CaMg₂MnSe₄ (space group I4/mmm, no. 139) by r2SCAN → G-modulus 40.1 GPa, Young's modulus (Y) 99.2 GPa, ν 0.24, D_calc 4.36 g/cm3, bulk modulus of elasticity 62.5 GPa, universal elastic anisotropy (AU) 0.04